Calculated properties

We ran r2SCAN on SrMgCd₅ in I-4m2, #119 and found that its formation energy per atom is -0.25 eV/atom. When ordered Ga₀.₆₂₅Al₀.₃₇₅N in R3m, #160 is calculated with PBEsol, the calculated Eg^dir is 2.125 eV. When In₂Ga₂Te₅Se in Cm, #8 is calculated with HSE06+D3(BJ), the maximum zone-centre vibrational frequency of the computational cell is 248.8 1/cm and the alloy formation enthalpy from the Cmc21 parent compounds InGaSe₃ and InGaTe₃ is 18.61 meV/atom. When iron diarsenide in Pnnm, #58 (at a pressure of 8 GPa) is calculated with PBEsol, the bulk modulus is 197 GPa. When magnesium metagermanate ilmenite (-1% [0001] uniaxial strain) is calculated with mBEEF (remark: doubtful: the differences between the cells may be largely numerical noise or rounding), the strain energy Es is 0.807 meV/atom and the longitudinal stress in uniaxial tension (+) or compression (−) is -1.649 GPa. When Sc₂RuAl in P4/mmm, #123 (at a pressure of 1.5 GPa) is calculated with HSE06 (remark: without LO-TO splitting), the top zone-centre optical mode is 324 1/cm. We ran r2SCAN on Rb3NaAuICl2 in Pm (+0.75% shear strain between [100] and [010]) (remark: without LO-TO splitting) and found that its top zone-centre optical mode is 151 1/cm. When Ca₂Cu₂Ge₂C in C2/m, #12 is calculated with r2SCAN, the mass per unit volume is 4.953 g/cm³, the mean nearest-neighbour distance is 2.234 Å, the a-axis lattice constant is 10.74 Å, the b-axis lattice constant is 4.084 Å, the c-axis lattice parameter is 7.003 Å and the conventional unit cell angle β is 127.3 °.